[DFT (PBE)] Hf2MgO5 (001) (space group Cmcm, #63), d_slab = 15.7 Å: γ_surf = 1.61 J/m2